First-principles data

Task: estimate the HSE06 result for PbSb2O6-type SrSb₂O₆.
Answer: calculated direct band gap 5.11 eV

Measurements on MnMoO4 (α, C2/m) find a density of 4.178 g/cm³ (from lattice constants).
Q: What does HSE06 give for wolframite-type MnMoO4 (P2/c)?
A: The calculated direct band gap is 2.94 eV, the crystallographic density Dx is 5.19 g/cm³ and the energy relative to the most stable decomposition products is 28 meV/atom.